Computed values

Compound, Symmetry, System, Method, Result
NpPd3, P63/mmc, "(0001) surface, 21.3 Å film", DFT-PBEsol, magnetic moment 0.85 μB/atom
PdGeS2Te, C2/m, -, DFT-HSE06, hole mass (harmonic mean over directions) 0.677 m_e
tungsten(IV) telluride (WTe2), -, sheet, DFT-PBEsol, ionization potential 4.76 eV
Cd2Hg3S2Te3, R3m, "(11-20) surface, 6.6 Å film", SCAN+rVV10, ionization potential 5.38 eV